| Formula | Space group | Theory | CBM effective mass [m_0] |
|---|---|---|---|
| orthorhombic Sr3SiH2 | Cmcm, #63 | r2SCAN+rVV10 | 0.25 |